Calculated properties

α-aluminium oxide (R-3c), hydrogen at an interstitial site (H<sub>i</sub>), charge -1, S6 symmetry, atom: the defect's H, with 2 Al as neighbours
functional: r2SCAN
bond angle Al-H-Al: 180 degrees